First-principles data

crystal	space group	case	functional	remark	Voronoi atomic spin population ρ [electrons]
monoclinic hafnium oxide	#14	Al-Zr pair (Al(Hf)–Zr(Hf)), charge 0, spin 1/2, about C1 symmetry, nucleus: Hf with 7 O at 2.02 to 2.29 Å, 2.29 Å from the atom with the most spin	PBEsol on HSE06 geometries	a lower, rearranged state exists	-0.009
4H-SiC	P63mc	interstitial Rh, 4H polytype, charge +1, spin 1, about C3v symmetry, nucleus: Si with 4 C at 1.88 to 1.89 Å, 3.78 Å from the atom with the most spin, mean of 3 alike	DD-PBE0 on HSE06 geometries	the ground state is unsure	0.020